{"formula": "A-La2O3", "case": "defect pair of a La monovacancy and a N dopant on an O site, C1-symmetric defect at the 4-fold O site, q = +4", "xc": "PBEsol at r²SCAN's lattice", "interatomic distance d_N–O from the defect N, averaged over 3 adjacent O atoms [angstrom]": 1.259}